Crystal; Space group; Theory; Theoretical Eg (direct) [eV]
MgAg2SiS4; I-4; DFT-HSE06; 3.218